We ran DFT (r2SCAN) on Nb impurity at the (11$\bar{2}$1) symmetric tilt boundary with [1$\bar{1}$00] tilt axis in hexagonal close-packed Ru (solute in place of a boundary-plane Ru atom, 1 per 0.84 nm²) (remark: this method missed its lab check) and found that its solute binding energy relative to a substitutional site in bulk Ru, negative if bound is -0.24 eV. When interfacial Mg at coincident Ru(0001)/TaN(0001) (WC type, Ta-terminated) (substituting on the most open Ru site, one solute atom per 1.01 nm², matched at 16:13 surface cells, rotated by 13.9°, TaN strained by 2.2% and 2.2%) is calculated with DFT (r2SCAN) (remark: not checked against measurements; an idealized interface, with no sites tried inside the TaN), the solute binding energy relative to a substitutional site in bulk Ru, negative if bound is -0.27 eV.